Sr<sub>2</sub>HfO<sub>4</sub> (0 0 1) surface (Pbca) by the study of adsorption in HSE06+D4 (starting from r²SCAN's structures) → F* adsorption energy ΔE<sub>ads</sub> (hybrid DFT, HSE06+D4) 0.65 eV